DFT results

Crystal & System & Theory & Remark & ⁷¹Ga quadrupole coupling C_Q (eQV_zz/h) [MHz] \\
\hline
amorphous indium-gallium oxide (3:1 In:Ga) & Ga atom (bonded to 5 O at 1.89 to 2.24 Å), quenched sample no. 2, free of defects & HSE06 on r²SCAN geometries & such values missed their lab check; a learned potential made the glass & -15.0 \\